DFT results

Calculations on the (2 0 1) Ge2 Zr5 surface (space group C2/c) with r2SCAN yield a surface energy of 1.79 J/m2. Calculations on LaLu(BO3)2 (space group Pmc21) with HSE06 yield a calculated band gap of 6.21 eV. Calculations on Ca1 Y1 Zn17 (space group R3m) with r2SCAN yield a mean energy of a set of vacancies of 0.88 eV. Calculations on NaRu5Zn2Al2As (space group P4/nmm) with r2SCAN yield a formation energy of -0.30 eV/atom. Calculations on As1 O5 Ta1 (space group P4₁2₁2) with r2SCAN yield a calculated least direct gap of 4.04 eV. With r2SCAN, we obtain for Al1 F5 Mg1 (space group C2/c) a calculated band gap of 7.95 eV. Calculations on the (1 1 4) B2 Fe5 Si1 surface (space group I4/mcm) with r2SCAN yield a surface energy of 2.48 J/m2. Calculations on Li6Be2O5 (space group P-1) with r2SCAN yield a density of 2.10 g/cm³ and a cohesive energy of 4.67 eV/atom. With r2SCAN+U, we obtain for Ni1 O6 V2 (space group C2/m) (remark: the magnetic order is undecided) a magnetic moment of 0.22 μB/atom. Calculations on the (0 0 1) Ga2 Ge1 Nb2 Si1 surface (space group Amm2) with r2SCAN yield a surface energy of 1.45 J/m2. With r2SCAN, we obtain for Bi1 Ce1 Hf10 O24 (space group P1) a formation energy of -3.52 eV/atom. Calculations on double perovskite Ba2MgWO6 (space group Fm-3m) with TASK yield a calculated band gap of 3.81 eV. Calculations on Ge3 K2 Sr14 Te9 (space group R3) with r2SCAN+rVV10 yield a formation energy of -1.47 eV/atom. Calculations on Al13 Ca3 Gd9 N4 O44 Si7 (space group C2) with r2SCAN yield a volume of 10.9 Å³/atom. Calculations on Ba1 Bi2 Cs1 Nb3 O12 (space group Cm) with r2SCAN yield a density of 6.64 g/cm³, an energy above competing phases of 27 meV/atom and a cohesive energy of 5.71 eV/atom. Calculations on LaLuO3 (space group R-3) with HSE06 yield a formation energy of -3.56 eV/atom. With r2SCAN, we obtain for Ca6 Ga2 O1 (space group P2₁/c) (remark: the magnetic order is undecided) a largest atomic moment of 0.19 μB, a magnetisation of 0.10 T and a size of the spin polarisation at Fermi level of 50 %. With HSE06, we obtain for Cu2 Fe1 In1 Se4 (space group I4̄2m) a calculated band gap of 1.14 eV. With HSE06, we obtain for I1 O3 Th1 Y1 (space group P3̄m1) a calculated band gap of 3.65 eV. Calculations on the (001) surface of CoPd2Pt2 (space group P2/m) with RPBE (remark: on (001), next to Pd) yield a barrier to splitting gaseous O2 in RPBE of 0.59 eV, a barrier to splitting adsorbed O2 in RPBE of 0.87 eV, a transition-state energy for splitting O2 in RPBE of 0.59 eV and an energy of O2's fragments side by side in RPBE of -1.09 eV. With phonons alone in r2SCAN, at 300 K, we obtain for C3 Mg2 N7 Sc2 Zr6 (space group Cmmm) a mean free path of electrons at 300 K in r2SCAN of 10.9 nm. With r2SCAN, we obtain for Bi3 O6 Sc1 (space group R3̄) a shear modulus of 36 GPa and a Young's modulus of 92 GPa. Calculations on As45 La4 Ru15 Sb1 Te3 (space group R3) with r2SCAN yield a formation energy of -0.50 eV/atom. With r2SCAN+rVV10, we obtain for Al1 Bi1 S3 (space group P2₁/m) a volume of 25.4 Å³/atom.